DFT results

Crystal  Space group  System  Method  Remark  Result
AlLa3CaS7(12-31) surface  P6_3  -  DFT-r2SCAN  may be polar  surface energy 0.73 J/m2
ordered Mg0.25Hg0.75Se  P-43m  H(i)  the study of a defect in HSE06 (with r2SCAN+rVV10's lattice and size correction)  -  formation energy of interstitial H⁺ at the valence-band top, from H2 gas, by HSE06 0.35 eV
Y2SrF8  C2/m  -  DFT-r2SCAN  -  shear modulus 27 GPa; Young's modulus 73 GPa
monoclinic fergusonite lutetium niobate  -  Cr(Lu)  the study of a defect (r2SCAN, along one configuration coordinate)  -  width of the defect's emission band at half its height, at 300 K 0.71 eV; defect's Huang-Rhys factor 15.3
RhLaTeO6  P-31c  -  DFT-HSE06  -  theoretical band gap 4.12 eV
Ge2As2Se5  P-3m1  Cd on As's site  a hydrogen-like model (on r2SCAN+rVV10's band mass)  a hydrogen-like estimate  defect's acceptor level, above the valence-band top 0.00 eV; defect's deepest level, from the nearer band edge 0.00 eV
Th(TeO3)2 (thorium tellurite)  P2_1/c  (011) surface plane  DFT-r2SCAN  -  surface energy 0.47 J/m2
CoV6Si  Pm-3  non-spin-polarized  DFT-r2SCAN  -  volume 12.5 Å³/atom
ordered GaSb0.5P0.5  I-42d  -  the study of doping limits (r2SCAN, against HSE06's band edges)  -  n-type doping limit below the conduction-band bottom 0.07 eV; p-type doping limit above the valence-band top -0.76 eV; higher doping limit 0.07 eV
YRbP2O7(111) surface  P2_1/c  -  DFT-r2SCAN  -  surface energy 0.66 J/m2
Cd2HgTe2S  Cmc2_1  -  the study of doping limits (r2SCAN+rVV10, against HSE06's band edges)  -  n-type doping limit below the conduction-band bottom -0.29 eV; p-type doping limit above the valence-band top -0.14 eV; higher doping limit -0.14 eV
RbSH (rubidium hydrogen sulfide)  P2_1/m  -  r2SCAN+rVV10  -  shear modulus 6 GPa; Young's modulus 16 GPa
FeReZr  Amm2  -  DFT-r2SCAN  -  formation energy -0.29 eV/atom
Be2CuRh  P4/mmm  -  DFT-r2SCAN  -  root-mean-square Fermi velocity 7.80 10⁵ m/s; plasma frequency along a 7.21 eV; plasma frequency along b 7.21 eV; plasma frequency along c 5.52 eV
Zr2HfN  Cmc2_1  isolated Fe solute atom  DFT (LDA)  -  heat of solution of Fe 1.03 eV; heat of solution of Fe at saturation 1.67 eV; change of volume by one atom of Fe 8.7 Å³
VCrGeC  P-3m1  (10-10) surface  DFT-r2SCAN  -  surface energy 1.74 J/m2